formula & space group & functional & result \\
\hline
Si₂TiV & Pmmm, no. 47 & PBE & mean density of states in a window of roughly ±0.2 eV centred on EF 0.709 states/eV per atom; Fermi-surface average of vF 3.643 10⁵ m/s \\
CoS₂Se₂V₂ & Cm, no. 8 & LDA & mean density of states in a window of roughly ±0.2 eV centred on EF 0.671 states/eV per atom \\